According to B3LYP-D4/C-PCM, the first intermediate in the aqueous cleavage of the In-O bond of In(OH)2(H2O)-OIn(OH)2(H2O) (a cluster model of In2O3) by HO2⁻ (keeping its O-O bond) (3 further explicit waters, etchant at 1 mol/L, a path on which the metal first binds the new group; at this point: with the bond whole and a new group other than water on the metal) has an In–O distance to the leaving group of 2.151 angstrom.